Calculated properties

Q: What does rev-vdW-DF2 give for the reaction 2 MoOF4(g) + 2 NH3(g) → Mo(s) + MoO2F2(g) + N2(g) + 6 HF(g) (remark: this method missed its lab check, putting depositions too far uphill)?
A: The electronic reaction energy is 3.77 eV, the reaction free energy with each gas at 1 bar (200 °C) is 0.90 eV, the reaction free energy with each gas at 1 bar (300 °C) is 0.35 eV and the reaction free energy with each gas at 1 bar (400 °C) is -0.20 eV.

Q: What does RPBE//rev-vdW-DF2 give for the reaction 1/2 [RhCl(PF3)2]2(g) + 1/6 B2H6(g) → Rh(s) + 1/3 BCl3(g) + 2 PF3(g) + 1/2 H2(g) (remark: this method missed its lab check, putting depositions too far uphill)?
A: The electronic reaction energy is 0.52 eV, the reaction free energy with each gas at 1 bar (200 °C) is -1.27 eV, the reaction free energy with each gas at 1 bar (300 °C) is -1.59 eV and the reaction free energy with each gas at 1 bar (400 °C) is -1.91 eV.